First-principles data

The reaction O-H* + HfCl4 → O-HfCl3* + HCl at a full inhibitor layer of (dimethylamino)trimethylsilane (bound by SiMe3(NMe2) + H* → SiC3H9* + C2H7N; 3.3 per nm²), less one molecule per cell, on Si0.5Ge0.5(100) terminated with OH on the Si atom and H on the Ge atom of every dimer, on alternate sides of the row (lateral cell area: 1.22 nm²) was studied in r2SCAN+rVV10 (remark: not checked against measurements; one random arrangement of the alloy), where its TS energy relative to separated reactants equals -0.28 eV, its energy barrier with respect to the adsorbed state equals 0.83 eV, its inhibitor-induced shift in transition-state energy (inhibited minus uninhibited surface, each at its best site) equals 0.20 eV, its reaction energy from the separated reactants to the adsorbed products equals -0.41 eV and its reaction energy including product desorption, relative to the separated reactants equals -0.16 eV. Within r2SCAN+rVV10, the reaction [C2H3O2]* + MoO2Cl2 → Cl* + [C2H3O2]MoO2Cl* at a full inhibitor layer of acetic acid (bound by AcOH → C2H3O2* + ½ H2; 5.2 per nm²) on clean distorted cubic-phase TaN(100) (lateral cell area: 1.54 nm²) (remark: not checked against measurements; an unconfirmed saddle; the ideal slab's distortion is peculiar to this cell) is found to have a TS energy relative to separated reactants of -0.10 eV.